Simulation summary

Compound	Space group	Functional	Volume [Å³/atom]
WVSeTe3	P3m1	rev-vdW-DF2	24.0